DFT results

Q: What does ωB97M-V/SMD//B3LYP-D4 with no outer waters give for aqueous [Ni(HS)(H2O)5]⁺ (octahedral, triplet; ligand, in any protonation state: sulfide)?
A: The Wiberg bond order from Ni to HS is 0.38, the Ni–Ow Wiberg bond index (min) is 0.13 and the maximum Ni–OH₂ Wiberg bond index is 0.15.